Computed values

[r²SCAN] Fe2CoB (Pnma): calculated density = 7.73 g/cm3, ΔE vs. competing phases = 128 meV atom⁻¹, cohesive energy per atom = 5.18 eV/atom, Fermi-level density of states = 0.52 per eV per atom
[r²SCAN] Ca4NiAu3 (Cm): formation enthalpy = -0.64 eV/atom
[HSE] RbCuSc₂O₄ (P-6m2): computed band-gap energy = 3.52 eV
[r²SCAN] CsYSc₂Te₄ (R-3m): formation enthalpy = -1.46 eV/atom
[r²SCAN] Sr₂Ru₂O₇ (Cmc2₁): atomic volume = 12.9 A^3/atom
[HSE] Mg₆B₁₄O₂₆(SO₄) (F23): computed direct gap Eg^dir = 6.62 eV
[r²SCAN] (130)-oriented ScReN₃ surface (Cmcm) (remark: perhaps lowered by a distortion): surface energy per unit area = 1.00 J m⁻²
[HSEsol] Zn15PdSn8O32 (C2/m): atomic volume = 11.4 A^3/atom
[r2SCAN+rVV10] Hf₂₀InC₁₆Sb₈ (P-3m1): formation enthalpy = -0.91 eV/atom
[r²SCAN] Zr₂Re₇N₁₄ (Amm2): formation enthalpy = -0.49 eV/atom
[r²SCAN] CsMgF3 (Pm-3m): atomic volume = 14.8 A^3/atom
[HSE] Li₂MgCl₄ (Cmmm): computed direct gap Eg^dir = 7.35 eV
[r2SCAN+rVV10] MgNiP₂S₆ (P2₁): G = 22 GPa, modulus of elasticity = 53 GPa
[r²SCAN] Al32SbN31 (P-43m): net magnetic moment μ = 0.00 μB per atom
[r²SCAN] BaGa12O19 (P63mc), (10-12) surface (remark: may be polar): surface energy per unit area = 1.84 J m⁻²
[r²SCAN] Ba₃FeW₂O₁₂ (C2/c): formation enthalpy = -2.53 eV/atom
[r²SCAN] CaCu₂HfO₄ (Pnnm): formation enthalpy = -2.41 eV/atom
[r2SCAN+U] iron oxyfluoride (Pnma): B0 = 129 GPa
[the study of doping limits (r2SCAN+rVV10, against HSE06's band edges)] SbB₃S₆ (P-1): n-type pinning energy below the CBM = 0.63 eV
[r²SCAN] Zr₄Pb₃C₃ (R-3m): formation enthalpy = -0.69 eV/atom
[r2SCAN+rVV10] MgZn₂O₃ (Cmc2₁): atomic volume = 11.7 A^3/atom
[GGA-PBEsol] YRhZrRuTe₂ (R3m): net magnetic moment μ = 0.00 μB per atom
[r²SCAN] Co₅Pd₁₀B (I4): G = 55 GPa, modulus of elasticity = 150 GPa
[r2SCAN+U] Ba₅Co₅O₁₃F (Cc): B0 = 98 GPa